Task: estimate the r2SCAN result for InZn<sub>2</sub>RhSc<sub>4</sub> (R-3m).
Answer: imaginary part of the interband dielectric function at 0.5 eV 69, imaginary part of the interband dielectric function at 0.75 eV 48, imaginary part of the interband dielectric function at 1 eV 21, imaginary part of the interband dielectric function at 1.25 eV 18, imaginary part of the interband dielectric function at 1.5 eV 17 and imaginary part of the interband dielectric function at 2 eV 14

Task: estimate the r2SCAN result for Nb<sub>4</sub>Ta<sub>2</sub>Ti<sub>5</sub> (C2/m).
Answer: elastic constant C<sub>46</sub> 1.4 GPa

Task: estimate the r2SCAN+rVV10 result for ScLi<sub>2</sub>RbCl<sub>6</sub> (R-3).
Answer: computed smallest direct gap 4.61 eV

Q: What does r2SCAN give for Ba2CuAu (Pmc21)?
A: The cell volume per atom is 32.9 Å³/atom.

Task: estimate the r2SCAN+rVV10 result for TiNaKS<sub>3</sub> (Cmcm).
Answer: mean K Bader volume 24.5 Å3, mean Na Bader volume 9.1 Å3, mean Ti Bader volume 9.5 Å3 and mean S Bader volume 36.3 Å3

Task: estimate the r2SCAN+rVV10 result for CaSr<sub>2</sub>P<sub>2</sub> (Cmc2<sub>1</sub>).
Answer: B<sub>0</sub> 41 GPa

Task: estimate the r2SCAN result for Ag<sub>5</sub>PtSc<sub>6</sub> (Immm).
Answer: Sc-3d N(E<sub>F</sub>) per eV per Sc atom 0.85, Pt-5d N(E<sub>F</sub>) per eV per Pt atom 0.13 and Ag-4d N(E<sub>F</sub>) per eV per Ag atom 0.067

Q: What does r2SCAN shifted to the HSE06 gap give for MnTl<sub>3</sub>Sb<sub>2</sub>S<sub>6</sub> (P-1)?
A: The refractive index n for 589 nm light polarised at 22° to the c axis is 3.81, the refractive index at 589 nm in a direction 11° from the a axis is 4.30 and the refractive index at 589 nm in a direction 43° from the b axis is 4.41.

Task: estimate the r2SCAN result for Hf5S8 (C2/m).
Answer: spectral position of the reflectivity minimum 550 nm and reflectance at the dip 14 %

Task: estimate the r2SCAN result for Bi2AmO4Br (P4/mmm).
Answer: net magnetic moment μ 0.00 Bohr magnetons per atom

Q: What does r2SCAN give for RhCu2Al7 (P4/mnc)?
A: The cell volume per atom is 15.0 Å³/atom.

Q: What does r2SCAN+rVV10 give for C<sub>12</sub>H<sub>24</sub>Br<sub>2</sub>CaN<sub>6</sub>O<sub>7</sub> (C2)?
A: The shortest O–H distance is 0.97 Å, the shortest N–H distance is 1.01 Å, the shortest C–H distance is 1.08 Å, the shortest C–O distance is 1.25 Å, the shortest C–N distance is 1.32 Å and the shortest C–C bond length is 1.37 Å.